Simulation summary

Si-N bond-breaking step in wet etching of SiCN (modeled by the Si(CH3)(OH)2-NHSiH3 cluster) by liquid water, associative reaction in pure water with 3 more waters included explicitly; PBE0-D3(BJ)/SMD//B3LYP-D4 (remark: this method missed its lab check; ωB97M-V's Si-N barriers are far below those from measured etch rates); Gibbs free energy barrier at 25 °C (largest rise from the reactants or any preceding minimum) 94.3 kJ/mol; log10(k_Eyring/s⁻¹) per bond at 25 °C in pure water -3.7
the aqueous cleavage of the Si-Si bond of SiH-Si across the dimer of a nine-atom cage cut from Si(100) and capped with H (a cluster model of silicon) by HF2⁻, 3 further explicit waters, etchant at 1 mol/L, associative path; PBE0-D3(BJ)/SMD//B3LYP-D4 (remark: this method missed its lab check); Gibbs free energy barrier at 25 °C (largest rise from the reactants or any preceding minimum) 83.6 kJ/mol; log10(k_Eyring/s⁻¹) per bond at 25 °C with 1 mol/L etchant -1.9